Calculated properties

1. tetragonal Ta2Be2Ge (space group P4/mbm, no. 127), non-spin-polarized: r2SCAN volumetric mass density 11.60 g cm⁻³, cohesive energy E_c 5.65 eV per atom, density of states at the Fermi energy 0.515 per eV per atom
2. cubic Y4HgTe3 (space group Pm-3m, no. 221): r2SCAN+rVV10 volumetric mass density 6.79 g cm⁻³, decomposition energy (negative if stable) 33 meV/atom, cohesive energy E_c 4.52 eV per atom, density of states at the Fermi energy 0.53 per eV per atom
3. NaSn2Sb2 (space group R-3m): r2SCAN+rVV10 volumetric mass density 5.54 g cm⁻³, decomposition energy (negative if stable) 0 meV/atom, cohesive energy E_c 2.93 eV per atom, density of states at the Fermi energy 0.45 per eV per atom
4. tetragonal NaAlBr4 (sodium tetrabromoaluminate) (space group I41/a, no. 88): r2SCAN+rVV10 volumetric mass density 3.49 g cm⁻³, decomposition energy (negative if stable) 30 meV/atom, cohesive energy E_c 3.24 eV per atom
5. Ga4SiS4 (space group I-4): r2SCAN+rVV10 volumetric mass density 3.72 g cm⁻³, decomposition energy (negative if stable) 43 meV/atom, cohesive energy E_c 3.90 eV per atom
6. Be(N3)Br (space group P2/c): r2SCAN+rVV10 volumetric mass density 2.67 g cm⁻³, decomposition energy (negative if stable) 293 meV/atom, cohesive energy E_c 4.23 eV per atom
7. orthorhombic YThB4C2 (space group Pmm2, no. 25): PBEsol volumetric mass density 6.98 g cm⁻³, density of states at the Fermi energy 0.28 per eV per atom
8. tetragonal La5ThIn2 (space group P4/mmm, no. 123): r2SCAN+rVV10 volumetric mass density 7.59 g cm⁻³, decomposition energy (negative if stable) 32 meV/atom, cohesive energy E_c 4.45 eV per atom, density of states at the Fermi energy 1.23 per eV per atom
9. trigonal Li5Ga4 (space group P-3m1, no. 164): r2SCAN volumetric mass density 3.91 g cm⁻³, decomposition energy (negative if stable) -8 meV/atom, cohesive energy E_c 2.50 eV per atom, density of states at the Fermi energy 0.13 per eV per atom [expt.: density = 3.8 g/cm³ (trigonal, X-ray diffraction)]
10. monoclinic Ba2Tl3Ga (space group P21/m, no. 11): r2SCAN volumetric mass density 8.23 g cm⁻³, decomposition energy (negative if stable) 33 meV/atom, cohesive energy E_c 2.69 eV per atom, density of states at the Fermi energy 0.22 per eV per atom
11. AgInS2 (space group R-3m): r2SCAN volumetric mass density 5.96 g cm⁻³, decomposition energy (negative if stable) 47 meV/atom [expt.: AgInS2 (chalcopyrite, I-42d): density = 5 g/cm³ (low-temperature form)]
12. Heusler Ni2MnAl: r2SCAN volumetric mass density 6.91 g cm⁻³, decomposition energy (negative if stable) -14 meV/atom, cohesive energy E_c 4.53 eV per atom, density of states at the Fermi energy 0.77 per eV per atom
13. Hg3SnF6 (space group C2/m): r2SCAN+rVV10 volumetric mass density 8.13 g cm⁻³, decomposition energy (negative if stable) -20 meV/atom, cohesive energy E_c 3.06 eV per atom
14. tetragonal NdYSbTe3 (space group P4/nmm, no. 129): r2SCAN+rVV10 volumetric mass density 6.97 g cm⁻³, decomposition energy (negative if stable) 45 meV/atom, density of states at the Fermi energy 0.16 per eV per atom
15. hexagonal PbNbSe2 (space group P-6m2, no. 187): r2SCAN volumetric mass density 7.72 g cm⁻³, decomposition energy (negative if stable) -12 meV/atom, cohesive energy E_c 4.41 eV per atom, density of states at the Fermi energy 0.46 per eV per atom
16. hexagonal MgPtSn (space group P63mc, no. 186): r2SCAN volumetric mass density 9.35 g cm⁻³, decomposition energy (negative if stable) 142 meV/atom, cohesive energy E_c 4.14 eV per atom, density of states at the Fermi energy 0.35 per eV per atom
17. hexagonal BaPdP (space group P-6m2, no. 187): r2SCAN volumetric mass density 6.23 g cm⁻³, decomposition energy (negative if stable) 33 meV/atom, cohesive energy E_c 4.25 eV per atom, density of states at the Fermi energy 0.41 per eV per atom
18. hexagonal ScVC2 (space group P-6m2, no. 187): r2SCAN volumetric mass density 4.67 g cm⁻³, decomposition energy (negative if stable) 18 meV/atom, cohesive energy E_c 6.61 eV per atom, density of states at the Fermi energy 0.37 per eV per atom
19. hexagonal VNi3 (space group P63/mmc, no. 194): r2SCAN volumetric mass density 8.66 g cm⁻³, cohesive energy E_c 4.86 eV per atom, density of states at the Fermi energy 0.551 per eV per atom
20. rhombohedral Ba2TaSbO6 (space group R3, no. 146): r2SCAN volumetric mass density 6.91 g cm⁻³, decomposition energy (negative if stable) 110 meV/atom, cohesive energy E_c 5.90 eV per atom
21. monoclinic PbSi2O6 (space group C2, no. 5): r2SCAN volumetric mass density 4.66 g cm⁻³, decomposition energy (negative if stable) 144 meV/atom, cohesive energy E_c 5.44 eV per atom
22. rhombohedral Na3Cu3O2S (space group R-3m, no. 166): r2SCAN volumetric mass density 3.72 g cm⁻³, cohesive energy E_c 3.37 eV per atom
23. tetragonal Ba3Ca2Ge3 (space group I-42m, no. 121): r2SCAN volumetric mass density 4.37 g cm⁻³, decomposition energy (negative if stable) 99 meV/atom, cohesive energy E_c 3.36 eV per atom, density of states at the Fermi energy 0.31 per eV per atom
24. tetragonal ThRhP (space group I41md, no. 109): r2SCAN volumetric mass density 10.19 g cm⁻³, decomposition energy (negative if stable) -35 meV/atom, cohesive energy E_c 6.36 eV per atom, density of states at the Fermi energy 0.55 per eV per atom
25. rhombohedral LiCdInS2 (space group R3m, no. 160): r2SCAN volumetric mass density 4.47 g cm⁻³
26. hexagonal Tb3CuSnSe7 (space group P63, no. 173): r2SCAN volumetric mass density 6.85 g cm⁻³, decomposition energy (negative if stable) 18 meV/atom [expt.: density = 7.0319 g/cm³ (hexagonal, calculated from lattice parameters)]
27. tetragonal BaPbW2O8 (space group I-4, no. 82): r2SCAN volumetric mass density 7.30 g cm⁻³, decomposition energy (negative if stable) 6 meV/atom, cohesive energy E_c 6.10 eV per atom
28. hexagonal K3MoH9 (space group P63/mmc, no. 194): r2SCAN+rVV10 volumetric mass density 2.08 g cm⁻³, decomposition energy (negative if stable) -72 meV/atom, cohesive energy E_c 2.61 eV per atom
29. hexagonal LaNiPbH2 (space group P63/mmc, no. 194): r2SCAN volumetric mass density 8.81 g cm⁻³, decomposition energy (negative if stable) -10 meV/atom, cohesive energy E_c 3.75 eV per atom, density of states at the Fermi energy 0.31 per eV per atom
30. rhombohedral TlScO2 (space group R-3m, no. 166): r2SCAN+rVV10 volumetric mass density 8.11 g cm⁻³, decomposition energy (negative if stable) 91 meV/atom, cohesive energy E_c 5.68 eV per atom
31. rhombohedral InGaS2 (space group R3m, no. 160): r2SCAN+rVV10 volumetric mass density 4.33 g cm⁻³, decomposition energy (negative if stable) 44 meV/atom, cohesive energy E_c 3.65 eV per atom
32. tetragonal CaPb3F8 (space group I4/mmm, no. 139): r2SCAN volumetric mass density 6.91 g cm⁻³, cohesive energy E_c 4.43 eV per atom